First-principles data

| Compound | Case | Theory | Remark | Initial-state Al 2p binding-energy shift (relative to the mean line 3 to 5.5 Å from the metal in the amorphous Al2O3) [eV] |
|---|---|---|---|---|
| a-Al₂O₃ between two TiN(001) contacts | model's only Al atom bonded to three O and one N in the amorphous Al2O3 in a stack | PBEsol on r2SCAN geometries | atoms' shifts narrowly missed their lab check; one small model of the interface; the stack has a lower, rebuilt form; the shift's zero is unsure by a few tenths of an eV; the frozen core made Al's shifts 12% off in test molecules | -0.45 |